DFT results

When Al on Hf's site in monoclinic HfO2 in P21/c (charge +1) is calculated with r2SCAN, the on-site IFC of Al (softest axis) is 11.7 eV/Å², the Al self-force constant in the principal direction of intermediate stiffness is 21.3 eV/Å² and the maximum principal value of the onsite force-constant tensor Φii of the aluminum atom is 24.6 eV/Å².
When an Al dopant on a Mg site in MgO (in the q = +1 charge state) is calculated with HSE06, the Al self-force constant (same in all directions) is 17.0 eV/Å².